According to DFT-r2SCAN, the recoil ejection of Ga from the surface of bare GaN(10-10) (kick along the outward normal to the Ga atom, which has 4 Ga-N bonds to the surface and lies 0.82 Å below the highest atom, 0.99 nm² cell at 0 K) has a mean length of its Ga-N bonds to the surface (before the kick) of 1.94 Å, a Bader charge of the kicked Ga (before the kick) of 1.62 e and a mean Bader charge of the N bonded to it (before the kick) of -1.56 e.

According to r2SCAN + T-matrix and Boltzmann transport, a substitutional N impurity at the Te site (N_Te) in sphalerite zinc telluride (defect charge -1, concentration 1e20 cm⁻³, carrier-phonon scattering not included) (remark: this method missed its lab check on dopants that give free carriers; the defect's scattering is probably a little low) has a lattice thermal conductivity at 200 K of 17.4 W/(m K), a lattice thermal conductivity at 400 K of 9.56 W/(m K) and a lattice thermal conductivity at 600 K of 6.33 W/(m K).

At the HISS level, H at an interstitial site in amorphous In-Ga-Zn oxide (In:Ga:Zn = 4:1:1 at. ratio) (remark: a learned potential made the glass; not checked against measurements; some of its traps are shallow in r2SCAN, and may ionise in a larger cell) shows a standard deviation over sites of the transition level (+1/-1) of 0.22 eV and a standard deviation over sites of the transition level (+1/-1, after any downhill hop at each charge) of 0.22 eV.

At the DFT-r2SCAN level, a Zn atom (bonded to 3 O and 2 H; to 4 O without the defect; 1.70 Å from the defect) at an O vacancy holding two H (charge 0; as two H on metals; the missing O was bonded to 2 Ga and 1 Zn; nearest metals Zn at 1.7 Å, Ga at 2.3 Å, Ga at 2.3 Å, Zn at 3.4 Å and Ga at 3.4 Å) in amorphous GaZnO_x (Ga/Zn = 1/2) (remark: such values missed their lab check; a learned potential made the glass) shows a quadrupole coupling C_Q of ⁶⁷Zn of 11.9 MHz and a field-gradient asymmetry η of 0.58.

At the r2SCAN+rVV10//rev-vdW-DF2 level, the reaction Ni(acac)2(g) + CH3CH(CH3)OH(g) → Ni(s) + 2 Hacac(g) + CH3C(CH3)O(g) (Hacac: acetylacetone (enol), acac: acetylacetonate) (remark: this method missed its lab check, putting depositions too far uphill) shows an electronic reaction energy of 0.49 eV, a reaction free energy with each gas at 1 bar (200 °C) of -0.61 eV, a reaction free energy with each gas at 1 bar (300 °C) of -0.81 eV and a reaction free energy with each gas at 1 bar (400 °C) of -1.01 eV.

According to PBEsol with a finer k-mesh on r2SCAN+rVV10 geometries, a shorted capacitor of polar (Pca21) Hf0.5Zr0.5O2 (111) between Ru(0001) electrodes (6 cation planes thick, ordered alloy, hcp Ru strained to fit the film, abrupt single-domain model, polarization counted from cubic fluorite, with Pt in place of the metal of the electrode's first plane at its top interface, polarized toward the top interface) (remark: the same calculation in HSE06 missed its lab check) has an electron barrier (interface that the polarization points away from) of 1.56 eV, an electron barrier (interface that the polarization points toward) of 1.84 eV, a hole barrier (interface that the polarization points away from) of 2.46 eV and a hole barrier (interface that the polarization points toward) of 2.18 eV.

According to PBE0-D3(BJ) on r2SCAN+rVV10 geometries, the reaction Si-O + HCl → Si-Cl + H-O of one molecule with one Si-O bond in amorphous Si4O5N2 (mean over 3 typical bonds) (remark: the same calculation in r2SCAN+rVV10 missed its lab check on reaction energies; a learned potential made the glass; many such bonds gave no path; at some sites the attacked bond doesn't fully break) has a reaction energy (from the free gas and the empty glass, negative if favourable) of 1.28 eV.

At the DFT-PBEsol level, a freestanding (0001) thin film (t = 1.19 nm) of Co (cobalt) in #194 (thickness: 6 atomic layers, top-side adsorbate: ordered H at 9.6 atoms/nm², temperature: 300 K, transport direction: [112̄0], partitioning: atomic-sphere projection) shows a share of the ballistic conductance (on the adsorbed H) of 0.3 %, a share of the ballistic conductance (layer 1 from the top) of 19.8 %, a share of the ballistic conductance (layer 2 from the top) of 14.1 %, a share of the ballistic conductance (layer 3 from the top) of 16.1 %, a share of the ballistic conductance (layer 4 from the top) of 17.3 % and a share of the ballistic conductance (layer 5 from the top) of 13.5 %.

At the r2SCAN on HSE06 geometries level, a substitutional B impurity at the Mg site paired with a substitutional Ti impurity at the Mg site (B_Mg–Ti_Mg) in rocksalt magnesium oxide (charge +1, spin 1, about C1 symmetry, nucleus: O with 4 Mg at 2.01 to 2.08 Å and 1 Ti at 2.08 Å, 2.08 Å from the atom with the most spin) (remark: in a test radical the isotropic part was over 25% off the all-electron value) shows an isotropic ¹⁷O hyperfine coupling a of 0.04 MHz and an axial ¹⁷O hyperfine coupling b (A∥ = a + 2b) of -1.74 MHz.

At the r2SCAN on HSE06 geometries level, substitutional Al paired with substitutional Au (Al_Si–Au_Si) in diamond cubic silicon (charge 0, spin 1, about C3v symmetry, nucleus: Si with 4 Si at 2.36 to 2.37 Å, 5.78 Å from the atom with the most spin, mean of 3 alike) (remark: the ground state is unsure; the isotropic part lacks core polarization) shows an isotropic ²⁹Si hyperfine coupling a of -6.33 MHz and an axial ²⁹Si hyperfine coupling b (A∥ = a + 2b) of -1.49 MHz.

According to r2SCAN-D4//ωB97X-D3(BJ), the gas-phase proton-transfer reaction MoCl₂I₂ + HI → MoClI₃ + HCl (remark: the same calculation in ωB97M-V missed its lab check on activation energies; part of the path wasn't followed, so the barrier may be higher) has an activation enthalpy at 298 K (from separated reactants, triplet path) of 34.8 kJ/mol.

At the r2SCAN+rVV10 level, the reaction O-ZnMe* + H → O-Zn(CH2)* + H2 (hydrogen abstraction by a radical; following O-H* + ZnMe2 → O-ZnMe* + CH4; the grafted Zn is bonded to one O of the surface) on hydroxylated α-cristobalite SiO₂(101) with 4.9 single silanols per nm² (periodic surface cell, 1.63 nm²) (remark: not checked against measurements) shows an adsorption energy before reaction (negative if bound) of -0.09 eV, a reaction energy (from the separated reactants to the separated products) of -0.16 eV, a reaction energy (from the separated reactants to the adsorbed products, before desorption) of -0.25 eV and a desorption energy of the gaseous product of 0.09 eV.

At the r2SCAN-D4/SMD//B3LYP-D4 level, the Ge-Ge bond oxidation of GeH₂(OH)-GeH₃ (germanium cluster model) by H₂O₂ with NH₃ in aqueous solution (microsolvated by 3 additional waters, 1 M etchant with its components preassociated, oxidation in a single step) (remark: this method missed its lab check) shows a Gibbs energy of the reactant complex relative to the separated reactants (25 °C) of 18.1 kJ/mol, a Gibbs energy of the transition state relative to the separated reactants (2 Ge-O bonds form, Ge-Ge breaks, O-O breaks and H transfer, 25 °C) of 66.1 kJ/mol and a Gibbs energy of the product complex relative to the separated reactants (25 °C) of -346.6 kJ/mol.

At the DFT-HSE06 level, a substitutional Sn impurity at the Zn site paired with an interstitial H atom (Sn_Zn–Hᵢ) in wurtzite zinc oxide in #186 (spin magnetic moments of 0 and 1 μB in charge states +3 and +2, respectively, metastable in charge state +3) (remark: one charge is never the lowest (negative U); the pair isn't bound at some charges; one vibration describes it poorly; such values missed their lab check) shows a Huang Rhys factor (charge +3, from the geometry of charge +2) of 41, an effective phonon energy (charge +3, along the +3/+2 configuration coordinate) of 48 meV and an effective phonon energy (charge +2, along the +3/+2 configuration coordinate) of 42 meV.

At the transition-state theory with Eckart tunneling on ωB97M-V//ωB97X-D3(BJ) level, the gas-phase proton-transfer reaction MoBr₄ + CH₃OH → Mo(CH₃O)Br₃ + HBr (remark: this method missed its lab check on rates) shows a log10 of the rate constant in cm³ molecule⁻¹ s⁻¹ (100 °C, high-pressure limit) of -15.2, a log10 of the rate constant in cm³ molecule⁻¹ s⁻¹ (200 °C, high-pressure limit) of -14.9, a log10 of the rate constant in cm³ molecule⁻¹ s⁻¹ (300 °C, high-pressure limit) of -14.6 and a log10 of the rate constant in cm³ molecule⁻¹ s⁻¹ (400 °C, high-pressure limit) of -14.4.

At the DFT-r2SCAN level, an In atom (bonded to 4 O at 2.02 to 2.12 Å) in amorphous 3:1:1 indium-gallium-zinc oxide (undefected host, quenched structure no. 7) (remark: such values missed their lab check, which had only other elements; a learned potential made the glass) shows a quadrupole coupling C_Q of ¹¹⁵In of -254 MHz and a field-gradient asymmetry η of 0.57.